DFT results

According to r2SCAN, tantalum tungsten carbide (TaWC) (P3m1, #156) has a ⟨ε2^inter⟩ (800–2500 nm) of 25.

According to r2SCAN, LiCaSn (P-6m2) has a ⟨ε2^inter⟩ (800–2500 nm) of 7.4.

At the r2SCAN+rVV10 level, TlCuTeSe3 (Cmcm, #63) shows a ⟨ε2^inter⟩ (800–2500 nm) of 15.

At the r2SCAN level, VRu3 intermetallic (P63/mmc, #194) shows a ⟨ε2^inter⟩ (800–2500 nm) of 60.

At the r2SCAN level, Ni2IrPt2 intermetallic (R-3m, #166) shows a ⟨ε2^inter⟩ (800–2500 nm) of 68.

According to r2SCAN, Y4MgZn3 (Pmmm) has a ⟨ε2^inter⟩ (800–2500 nm) of 17.

At the r2SCAN level, La3Ir2Si3 (Cmcm) shows a ⟨ε2^inter⟩ (800–2500 nm) of 34.

According to r2SCAN, ScPd4Cu intermetallic (Cmmm, #65) has a ⟨ε2^inter⟩ (800–2500 nm) of 32.

According to r2SCAN, Hf2Pd3CuAl2 intermetallic (P3m1, #156) has a ⟨ε2^inter⟩ (800–2500 nm) of 26.

According to r2SCAN, YNbAl intermetallic (P4/nmm, #129) has a ⟨ε2^inter⟩ (800–2500 nm) of 33.

At the r2SCAN level, yttrium gallium selenide (Y5GaSe4) (I4/m, #87) shows a ⟨ε2^inter⟩ (800–2500 nm) of 10.

According to r2SCAN, ScTl intermetallic (P4/mmm, #123) has a ⟨ε2^inter⟩ (800–2500 nm) of 25.

According to r2SCAN, Hf2Ni2P3 (C2/m) has a ⟨ε2^inter⟩ (800–2500 nm) of 35.

According to r2SCAN, SrLaGa2 intermetallic (P21/m, #11) has a ⟨ε2^inter⟩ (800–2500 nm) of 26.